Simulation summary

vanadium silver oxide (V₂AgO₆) [#2], P = 2 GPa by HSE (remark: doubtful: the run may have ended in a false, metastable or unconverged electronic or spin state) → total magnetic moment per atom 0.0 Bohr magnetons per atom